First-principles data

Task: estimate the r2SCAN+rVV10 result for the (10-1) facet of BaSrTiSe4 (barium strontium titanium selenide) in P21/m, #11 (Sr termination above Se, from the bulk band edges).
Answer: E_vac − E_CBM 2.65 eV

Task: estimate the HSE06 result for the (10-12) facet of TiScSbO6 in P-31c, #163 (2 O termination above 2 O and TiSb, from the bulk band edges).
Answer: E_vac − E_CBM 4.08 eV

Q: What does r2SCAN give for the (110) facet of SiO2 (silicon(IV) oxide) in Cc, #9 (O termination above Si, from the bulk band edges)?
A: The E_vac − E_CBM is 2.25 eV.
Measurements on SiO2 (phase not stated) find an electron affinity of 0.9 eV.

Q: What does HSE06 give for the (001) facet of ordered In0.75Al0.25N in Cm, #8 (a half layer of In termination above In and N, from the bulk band edges)?
A: The E_vac − E_CBM is 3.74 eV.

Q: What does HSE06 give for the (111) surface of FeSi-type RuSi in P213 (ending in half a plane of Ru over 3 Si, from the bulk band edges)?
A: The E_vac − E_CBM is 4.20 eV.

Q: What does r2SCAN give for the (100) facet of ZnAl4O7 (zinc aluminum oxide) in C2/c, #15 (a half layer of ZnO termination above AlO2, from the bulk band edges)?
A: The E_vac − E_CBM is 2.89 eV.

Q: What does HSE06 give for the (0001) facet of HoHSe in P-6m2, #187 (a half layer of Se termination above HoH, from the bulk band edges) (remark: 4f levels left out)?
A: The E_vac − E_CBM is 4.21 eV.

Q: What does r2SCAN+rVV10 give for the (33-1) facet of HgZn2Se3 (mercury zinc selenide) in Cc, #9 (Se termination above HgZn2Se2, from the bulk band edges)?
A: The E_vac − E_CBM is 4.88 eV.

Q: What does HSE06 give for the (10-10) surface of SbB2O4F in P32 (ending in F over O and SbB, from the bulk band edges)?
A: The E_vac − E_CBM is 2.91 eV.

Task: estimate the r2SCAN result for the (110) facet of SrP3 (strontium phosphide) in C2/m, #12 (Sr termination above P, from the bulk band edges).
Answer: E_vac − E_CBM 3.04 eV

Q: What does r2SCAN+rVV10 give for the (001) facet of CaB2O(OH)6·2H2O in P-1, #2 (H termination above OH, from the bulk band edges)?
A: The E_vac − E_CBM is 0.50 eV.

Q: What does r2SCAN give for the (10-2) surface of Lu6Ge4O17 in P2/c (ending in O over half a plane of O and Lu, from the bulk band edges)?
A: The E_vac − E_CBM is 2.81 eV.

Task: estimate the r2SCAN result for the (010) facet of HgAg2GeS4 in Pc, #7 (2 S termination above AgHg, from the bulk band edges).
Answer: E_vac − E_CBM 5.08 eV

Task: estimate the r2SCAN+rVV10 result for the (01-1) facet of C18H16CdN14O2 in P-1, #2 (H2N termination above HN, from the bulk band edges).
Answer: E_vac − E_CBM 2.82 eV

Task: estimate the HSE06 result for the (31-1) surface of Ba2LaAg5S6 in C2/m (ending in S over Ag, from the bulk band edges).
Answer: E_vac − E_CBM 2.93 eV

Task: estimate the HSE06 result for the (010) facet of Cu3PSe3S in Cm, #8 (CuPSeS termination above CuSe, from the bulk band edges).
Answer: E_vac − E_CBM 4.98 eV

Q: What does HSE06 give for the (001) facet of holmium orthoferrite (HoFeO3) (2 O termination above O, from the bulk band edges) (remark: 4f levels left out)?
A: The E_vac − E_CBM is 2.93 eV.

Q: What does HSE06 give for the (110) facet of RbInS2 (rubidium indium sulfide) in C2/c, #15 (In termination above 2 S and S, from the bulk band edges)?
A: The E_vac − E_CBM is 2.74 eV.

Task: estimate the r2SCAN+rVV10 result for the (10-14) facet of NaHoSe2 (sodium holmium selenide) in R-3m, #166 (NaHoSe2 termination above NaHoSe2, from the bulk band edges) (remark: 4f levels left out).
Answer: E_vac − E_CBM 3.07 eV

Q: What does r2SCAN give for the (100) facet of AlCuTeO6 in P42nm, #102 (3 O termination above CuAlTe, pattern: 2 of 2 that end so, from the bulk band edges)?
A: The E_vac − E_CBM is 7.22 eV.

Task: estimate the r2SCAN+U result for the (100) facet of V2SiO4 in Pnma, #62 (V termination above 2 O, from the bulk band edges).
Answer: E_vac − E_CBM 0.98 eV

Q: What does HSE06 give for the (010) surface of SrPt2S4 in P21/m (ending in half a plane of PtS2 over SrPtS2, PtS2 and SrPtS2, from the bulk band edges)?
A: The E_vac − E_CBM is 4.29 eV.

Q: What does HSE06 give for the (010) surface of BaCuSi2P3 in P21/m (ending in SiP over SiP, from the bulk band edges)?
A: The E_vac − E_CBM is 4.27 eV.

Task: estimate the HSE06 result for the (10-10) facet of Mg2SiO4 (dimagnesium silicate) in P-3m1, #164 (SiO termination above 2 O, from the bulk band edges).
Answer: E_vac − E_CBM 2.45 eV